Computed values

## Ge1 Hf1 O4 (010) surface in P21/m, film thickness 3.9 Å
DFT (PBE) results
remark: doubtful: it includes the strain energy of another functional's geometry
surface energy γ: 0.4 J/m²

## rock-salt SnTe (110) surface, film thickness 6.8 Å
DFT-LDA results
remark: doubtful: it includes the strain energy of another functional's geometry
surface energy γ: 0.6 J/m²

## C2 Nb1 Si1 (10-10) surface in P63mc, film thickness 11.0 Å
r2SCAN meta-GGA results
surface energy γ: 1.5 J/m²

## rock-salt TiN in Fm-3m, (110) surface, 4.5 Å film
MEAM (force field) results
surface energy γ: 2.6 J/m²